Computed values

Task: estimate the LAK result for Ti2Ga3 in P4/m (r2SCAN structure).
Answer: ballistic conductance per area (across the (001) plane) 0.393 ×10¹⁵ S/m², ballistic conductance per area (across the (100) plane) 0.499 ×10¹⁵ S/m², ballistic conductance per area (across the (110) plane) 0.500 ×10¹⁵ S/m², ballistic conductance per area (across the (101) plane) 0.450 ×10¹⁵ S/m² and ballistic conductance per area (across the (111) plane) 0.464 ×10¹⁵ S/m²

Q: What does HSE06 hybrid DFT give for HgLaPd in P-62m, No. 189 (relaxed using the r2SCAN functional)?
A: The ballistic conductance per area (across the (0001) plane) is 0.532 ×10¹⁵ S/m², the ballistic conductance per area (across the (10-10) plane) is 0.329 ×10¹⁵ S/m², the ballistic conductance per area (across the (11-20) plane) is 0.330 ×10¹⁵ S/m² and the ballistic conductance per area (across the (10-11) plane) is 0.496 ×10¹⁵ S/m².

Task: estimate the GGA-PBEsol result for ZrCuSi in Pnma (r2SCAN structure, axes b < a < c).
Answer: ballistic conductance per area (across the (001) plane) 0.327 ×10¹⁵ S/m², ballistic conductance per area (across the (100) plane) 0.478 ×10¹⁵ S/m², ballistic conductance per area (across the (010) plane) 0.339 ×10¹⁵ S/m², ballistic conductance per area (across the (110) plane) 0.369 ×10¹⁵ S/m², ballistic conductance per area (across the (101) plane) 0.435 ×10¹⁵ S/m² and ballistic conductance per area (across the (011) plane) 0.343 ×10¹⁵ S/m²

Q: What does RPBE give for IrLi in P-6m2, No. 187 (remark: not checked against measurements)?
A: The ballistic conductance per area (across the (0001) plane) is 0.0712 ×10¹⁵ S/m², the ballistic conductance per area (across the (10-10) plane) is 1.13 ×10¹⁵ S/m², the ballistic conductance per area (across the (11-20) plane) is 1.19 ×10¹⁵ S/m², the ballistic conductance per area (across the (10-11) plane) is 1.00 ×10¹⁵ S/m² and the ballistic conductance per area (mean over all planes) is 0.915 ×10¹⁵ S/m².

Task: estimate the HSE06 hybrid DFT result for AlAu in P21/m, No. 11 (remark: not checked against measurements).
Answer: ballistic conductance per area (across the (111) plane) 0.534 ×10¹⁵ S/m² and ballistic conductance per area (mean over all planes) 0.546 ×10¹⁵ S/m²

Q: What does LAK give for Y3Cu4Sn4 in Immm (r2SCAN structure, axes a < b < c)?
A: The ballistic conductance per area (across the (111) plane) is 0.256 ×10¹⁵ S/m².

Q: What does r2SCAN + SOC give for HfPtSi in Pnma (r2SCAN structure, axes b < a < c) (remark: its Fermi surface is small, so slight doping could change this greatly)?
A: The ballistic conductance per area (across the (001) plane) is 0.0314 ×10¹⁵ S/m², the ballistic conductance per area (across the (100) plane) is 0.0350 ×10¹⁵ S/m², the ballistic conductance per area (across the (010) plane) is 0.0486 ×10¹⁵ S/m², the ballistic conductance per area (across the (110) plane) is 0.0469 ×10¹⁵ S/m², the ballistic conductance per area (across the (101) plane) is 0.0332 ×10¹⁵ S/m² and the ballistic conductance per area (across the (011) plane) is 0.0459 ×10¹⁵ S/m².

Q: What does HSE06 hybrid DFT give for LaPd2Al2 in P4/nmm (r2SCAN structure)?
A: The ballistic conductance per area (across the (001) plane) is 0.271 ×10¹⁵ S/m², the ballistic conductance per area (across the (100) plane) is 0.717 ×10¹⁵ S/m², the ballistic conductance per area (across the (110) plane) is 0.683 ×10¹⁵ S/m², the ballistic conductance per area (across the (101) plane) is 0.670 ×10¹⁵ S/m² and the ballistic conductance per area (across the (111) plane) is 0.658 ×10¹⁵ S/m².